First-principles data

formula  symmetry  method  net spin moment [μ_B/atom]
orthorhombic CaBiO2I  Cmcm  r2SCANh  0.00